DFT results

DFT (r2SCAN) gives Pd<sub>5</sub>Pt<sub>2</sub>Ti<sub>5</sub> (C2/m) a density of states at the Fermi level of 0.76 per eV per atom.
DFT (r2SCAN) gives Sr2InRhO6 (Fm-3m) a density of states at the Fermi level of 0.41 per eV per atom.
DFT (r2SCAN) gives AlLa<sub>8</sub>Zn<sub>2</sub> (C2/m) a density of states at the Fermi level of 0.95 per eV per atom.
DFT (r2SCAN) gives Fe<sub>2</sub>Sb<sub>3</sub>Se (Pm) a density of states at the Fermi level of 0.37 per eV per atom.
DFT (r2SCAN) predicts that Ga<sub>2</sub>Nb<sub>6</sub>Ni (P-62m) has a density of states at the Fermi level of 0.69 per eV per atom.
DFT (r2SCAN) predicts that CFe<sub>2</sub>Ga<sub>2</sub>La<sub>2</sub> (C2/m) has a density of states at the Fermi level of 0.25 per eV per atom.
DFT (r2SCAN) predicts that Ni<sub>3</sub>Ti<sub>2</sub>Zn<sub>2</sub> (R-3m) has a density of states at the Fermi level of 0.51 per eV per atom.
DFT (r2SCAN) gives Au<sub>6</sub>HfZn<sub>5</sub> (P2/m) a density of states at the Fermi level of 0.26 per eV per atom.
DFT (r2SCAN) gives Cu5Zn4 (I4/mmm) a density of states at the Fermi level of 0.27 per eV per atom.
DFT (r2SCAN) predicts that KZnIn6 (P4/mmm) has a density of states at the Fermi level of 0.23 per eV per atom.
DFT (r2SCAN) gives Ca<sub>10</sub>FSi<sub>6</sub> (I-42m) a density of states at the Fermi level of 0.57 per eV per atom.
DFT (r2SCAN) gives BMnW (Pnma) a density of states at the Fermi level of 0.30 per eV per atom.
DFT (r2SCAN) predicts that L21 Au<sub>2</sub>InSc has a density of states at the Fermi level of 0.43 per eV per atom.
DFT (r2SCAN) predicts that Ca<sub>3</sub>Cu<sub>4</sub>Ga<sub>2</sub> (C2/m) has a density of states at the Fermi level of 0.42 per eV per atom.
DFT (r2SCAN) gives Au<sub>15</sub>In<sub>2</sub>Y<sub>2</sub> (R-3m) a density of states at the Fermi level of 0.34 per eV per atom.
DFT (r2SCAN) gives Au<sub>2</sub>PdTi<sub>2</sub> (Cmcm) a density of states at the Fermi level of 0.55 per eV per atom.